Formula	Symmetry	System	Functional	Remark	Result
Hf5CoSb2 (100)	I4/mcm	slab: large	the study of adsorption in BEEF-vdW (on RPBE's structures)	-	BEEF-vdW ensemble spread of the O* binding energy 0.32 eV
DyFeB	P4/nmm	-	r2SCAN+rVV10	4f moments left out; the magnetic order is undecided	site magnetic moment (max.) 1.78 μB; spontaneous magnetization 0.41 T; abs(P(EF)) 31 %; energy advantage of parallel spin alignment over the best alternative arrangement 0.0 meV per magnetic atom
Bi2FeGaO6 (02-21)	R3	on: cation	r2SCAN+U	with the H2O split	H2O adsorption energy at a metal or metalloid cation site -1.43 eV; cation-site adsorption energy of H2O relative to that of NH3 -0.30 eV
TlSc4Se3	Cmmm	-	DFT-r2SCAN	-	K0 77 GPa
Cu2MgSnTe4	I-42m	-	the study of doping limits (r2SCAN, against HSE06's band edges)	-	n-type doping limit below the conduction band minimum 0.40 eV; p-type Fermi level limit above Ev 0.05 eV
GeVO2	C2/m	-	r2SCAN+U	-	density 5.33 g/cm³; energy above the convex hull of competing phases 180 meV per atom; N(EF) 0.13 per eV per atom
CrGeSbO6	P42nm	-	r2SCAN+U	-	formation energy per atom -1.97 eV atom⁻¹
Ca5Sb2Te2	Cmce	-	r2SCAN+rVV10	-	K0 40 GPa